| crystal | case | functional | remark | calculated ⟨EIB⟩ − EV of the lowest minority-spin gap impurity band [eV] | calculated minimum energy of the lowest spin-minority impurity band in the band gap, measured from the valence band maximum [eV] | calculated lowest spin-minority gap impurity band, upper edge above the VBM [eV] | occupied fraction of the lowest minority-spin defect band inside the band gap [%] | localization on In of the lowest minority-spin impurity band in the gap [%] | lowest minority-spin in-gap IB weight on In's neighbors [%] |
|---|---|---|---|---|---|---|---|---|---|
| In-doped diamond (Fd-3m) with [In] = 2.8×10²¹ cm⁻³ (1.56 at.% on C sites) | periodic array of neutral dopants, at the undoped r2SCAN lattice, no spin-orbit coupling | HSE06 on r2SCAN geometries | not checked against measurements; the valence band edge is ill-defined | 0.76 | 0.47 | 1.54 | 96 | 28 | 38 |